DFT results

compound  space group  functional  VB effective density of states at room temperature [per cm³]  separation of the two highest valence bands in the VBM spin channel [eV]  magnitude of the VBM offset between spin channels [eV]
Ca2AlTiO5  Cc  r²SCAN+U  9.8e+20  0.00  2.99
MnSc6O12  R-3  r²SCAN+U  4.5e+20  0.00  0.03
cesium tetrachlorocuprate  Pnma  r²SCAN+rVV10  1.8e+20  0.01  0.04
CeY2NpO8  Pmmm  r2SCAN  4.2e+20  0.90  0.68